MeCHO adsorbed on Si(100)-(2×1), with one OH and one H on each dimer, and every OH on the same side of the row, coverage 0.85 per nm², reacted: its O on 1 Si, 1 of its C on 1 Si, inserted into a surface bond, and in the surface 1 Si-Si bond opened | rev-vdW-DF2//r2SCAN+rVV10 (remark: not checked against measurements; other products may be lower) | adsorption energy of the reacted state relative to the gas-phase molecule (negative if exothermic): -1.61 eV
titanium mononitride (TiN) in No. 225, substitutional V on the Ti site at the coherent (111) twin boundary with the mirror plane on the cation layer | r²SCAN | net atomic charge of V from Bader analysis, site nearest the fault plane: 1.44 e | shortest interatomic distance from V at the site adjacent to the fault plane (closest site): 2.143 angstrom | Bader charge on V in the bulk-like region far from the fault: 1.57 e | nearest-neighbor distance of V far from the fault: 2.118 angstrom | relaxation volume Ω$_{rel}$ in the bulk-like region distant from the fault: -0.8 Å^3
amorphous HfO2 with 6.7 OH per nm², reaction O-H* + Hf(OtBu)4 → O-Hf(OtBu)3* + tBuOH (Hf(OtBu)4 = tetrakis(tert-butoxo)hafnium) at a full inhibitor layer of trimethoxy(propyl)silane (bound by Si(nPr)(OMe)3 + H* → SiC5H13O2* + CH4O; 2.5 per nm²), less one molecule per cell,, 1.19 nm² cell, gas at 10 Pa | transition-state theory on optB88-vdW//r2SCAN+rVV10 (remark: not checked against measurements; crowded by its periodic images; from a constrained structure, not a true saddle; one patch of a glass that a learned potential made; the top may be a constrained point on the way into the layer; with estimated vibrations) | E$_{a}$(from adsorbed state, 250 °C) in the Arrhenius rate law: 1.03 eV | base-10 logarithm of the unimolecular rate constant from the adsorbed state in s⁻¹ at 250 °C: -1.2
electron-induced heterolytic cleavage HfOCl$_{2}$ → HfCl$_{2}$⁺ + O⁻ in the gas phase | PBE0-D3(BJ)//ωB97X-D3(BJ) (remark: not checked against measurements) | 0 K thermochemical threshold energy: 13.20 eV